Calculated properties

Task: estimate the r2SCAN+rVV10 result for a top In atom (originally bonded to 6 F) carrying 1 en (en = ethylenediamine) on InF₃ (01-12) (1.17 nm² cell).
Answer: QTAIM charge of the In atom 2.15 e, sum of the Bader charges of the ligands 0.36 e, outward movement of the In atom -0.01 angstrom, shortest In-surface bond distance, d_min 2.04 angstrom and number of bonds still linking the In atom to the surface 5

Task: estimate the r2SCAN ΔSCF on r2SCAN+rVV10 geometries result for a Ta atom (in C16H40N4Ta, which has no bond to the surface; bonded to 4 N) of reacted Ta(NtBu)(NEt2)3 (turned into C16H40N4Ta (with H from the slab, with no bond to the surface)) on β-Si₃N₄ (0001) facet functionalized with OH at 6.0/nm² and NH at 6.0/nm² (coverage 0.67 per nm²) (remark: not checked against measurements; the surface is metastable, as it has a lower form; other products may be lower; less sure for a transition metal in a compound).
Answer: core-level Ta 4f7/2 binding-energy shift (relative to Ta bonded to 4 N in gaseous Ta(NtBu)(NEt2)3) 1.33 eV, initial-state part of the Ta 4f7/2 shift (relative to Ta bonded to 4 N in gaseous Ta(NtBu)(NEt2)3) 1.97 eV and final-state (screening) part of the Ta 4f7/2 shift (relative to Ta bonded to 4 N in gaseous Ta(NtBu)(NEt2)3) -0.64 eV

Q: What does HSE06 + one-dimensional multiphonon theory give for a vacant B site (Va_B) in h-BN (net spin 1 μB at charge -2 and 0 μB at charge -3, in a metastable form at charge -3) (remark: an unsure charge correction; the repulsion is overstated; such values missed their lab check badly, and real capture can be far faster)?
A: The direct multiphonon-emission cross section for conduction-band electron capture at 300 K, q = -2 is 6.4e-23 cm², the direct multiphonon-emission cross section for conduction-band electron capture at 450 K, q = -2 is 7.9e-22 cm², the direct multiphonon electron capture coefficient at 300 K for the defect in charge state -2 is 6.9e-16 cm³/s and the E_σ for electron capture near 300 K, initial charge state q = -2 is 0.17 eV.

Task: estimate the RPBE on rescaled r2SCAN geometries result for chlorine trapped by the silicon vacancy in titanium silicide (Ti₅Si₃) (space group No. 193) (Cl next to 9 Ti and 2 Si, including the vacancy's formation, Cl taken from Cl2 gas, removed Si referred to the pure element) (remark: not checked against measurements).
Answer: E_sol (no ZPE) 1.90 eV and solution energy including r2SCAN zero-point energy 1.92 eV

Q: What does DD-PBE0 on HSE06 geometries give for W on Zr's site in monoclinic ZrO2 (space group P21/c) (charge 0, spin 1, about C1 symmetry, nucleus: O with 1 W at 2.02 Å and 2 Zr at 2.07 to 2.18 Å, 2.02 Å from the atom with the most spin)?
A: The isotropic part of the ¹⁷O hyperfine tensor is -0.39 MHz, the A_dip(¹⁷O) (A∥ = A_iso + 2A_dip) is -2.11 MHz, the ¹⁷O quadrupole coupling constant is -2.17 MHz and the atomic spin population (Voronoi partitioning) is 0.055 electrons.

Task: estimate the LAK on r2SCAN geometries result for a Ga atom (bonded to 5 O; 3.46 Å from the defect) at an O vacancy holding one H (charge +1; as H on metal; the missing O was bonded to 4 Zn; nearest metals Zn at 1.8 Å, Zn at 2.1 Å, Zn at 2.7 Å, Zn at 2.8 Å and Ga at 3.5 Å) in amorphous 1:3:6 indium-gallium-zinc oxide (remark: such values missed their lab check; a learned potential made the glass).
Answer: ⁷¹Ga quadrupolar coupling constant C_Q 8.3 MHz

Task: estimate the HSE06-D3(BJ)//r2SCAN+rVV10 result for the ligand transfer F* + SnCl4 → Cl* + SnFCl3, which hands Cl to a top Sc atom (originally bonded to 5 F) on ScF3(100) at its fivefold site (1.62 nm² cell) (remark: not checked against measurements).
Answer: initial-state adsorption energy E_ads (negative values indicate binding) -1.36 eV and reaction energy ΔE = E(separated products) − E(separated reactants) 0.47 eV

Task: estimate the HSE06-D3//r2SCAN+rVV10 result for Zr(NEtMe)4 adsorbed on Ge(100)-(2×1), with one OH and one H on each dimer, and every OH on the same side of the row (coverage 0.39 per nm², intact) (remark: not checked against measurements; at best metastable, as a reacted form is lower in r2SCAN+rVV10).
Answer: adsorption energy, defined as E(adsorbate/surface) − E(surface) − E(free adsorbate) -1.31 eV